Within r²SCAN, tetragonal Cs2KRhOF5 in I4mm is found to have a nearest neighbours (Rh–O) of 1.83 Å, a nearest neighbours (Rh–F) of 1.98 Å, a nearest neighbours (K–F) of 2.56 Å and a nearest neighbours (Cs–F) of 3.22 Å.